Simulation summary

When hauerite (MnS$_2$) is calculated with revPBE+D3 (remark: D3 may have made this false; in its own antiferromagnetic order), the magnetic moment is 0.0 μB per atom.